HSE06 on r²SCAN geometries run on low-density a-InGaZnO4 (ρ = 4.75 g/cm³), O atom (bonded to 2 In and 1 Ga; to 3 In and 1 Ga without the defect; 3.37 Å from the defect) at an O vacancy (charge 0; the missing O was bonded to 2 In, 1 Ga and 1 Zn; nearest metals Zn at 1.8 Å, Ga at 1.9 Å, In at 2.6 Å, In at 2.6 Å and Ga at 3.3 Å) (remark: such values missed their lab check; a learned potential made the glass) finished: oxygen-17 quadrupolar coupling C_Q = 2.21 MHz